Calculated properties

AlB3As4 in Pmm2; GFN1-xTB (tight binding) (remark: doubtful: it relaxed to a cell whose proportions differ from the given one's by over 8%); mean density of states in a window of roughly ±0.2 eV centred on EF 0.150 states/eV per atom
zirconium carbide in No. 225, at the lattice parameters of TiC; DFT (PBE); mean density of states in a window of roughly ±0.2 eV centred on EF 0.126 states/eV per atom
ZrReS3Te in P3m1, -1.2% biaxial strain in the (0001) plane; PBE+D3(BJ); mean density of states in a window of roughly ±0.2 eV centred on EF 0.939 states/eV per atom; strain energy per atom 3.537 meV atom⁻¹; average in-plane normal stress (+ tensile, − compressive) -1.865 GPa
IrPtSi2 in No. 31, +1% axial strain in the [100] direction; DFT (PBE); mean density of states in a window of roughly ±0.2 eV centred on EF 0.134 states/eV per atom; strain energy per atom 0.977 meV atom⁻¹; σ (uniaxial, tension positive) 2.105 GPa
MoSi2-type AlAu2; DFT (r2SCAN); mean density of states in a window of roughly ±0.2 eV centred on EF 0.221 states/eV per atom; avg. Fermi velocity vF 12.34 10⁵ m/s
Si4TiW in No. 38; rSCAN; mean density of states in a window of roughly ±0.2 eV centred on EF 0.535 states/eV per atom
Sn2SiGe3 in P3m1; DFT-LDA (remark: doubtful); mean density of states in a window of roughly ±0.2 eV centred on EF 0.039 states/eV per atom
Hf2Pb3C3Sn2 in R3m; AM05; mean density of states in a window of roughly ±0.2 eV centred on EF 0.524 states/eV per atom
NbWS2Se2 in P3m1, -1.6% biaxial strain in the (0001) plane; MS2; mean density of states in a window of roughly ±0.2 eV centred on EF 0.443 states/eV per atom
MoNaSe3 in No. 221; DFT (PBEsol); mean density of states in a window of roughly ±0.2 eV centred on EF 0.704 states/eV per atom
Bi2FeO6Ru in No. 25; DFT (PBEsol) (remark: doubtful); mean density of states in a window of roughly ±0.2 eV centred on EF 0.378 states/eV per atom; spin polarization P close to the Fermi level -58.17 %; highest spin magnetic moment among all atomic sites 3.521 μ_B
GeIn in No. 216, at p = 4 GPa; DFT (PBE); mean density of states in a window of roughly ±0.2 eV centred on EF 0.611 states/eV per atom; avg. Fermi velocity vF 7.538 10⁵ m/s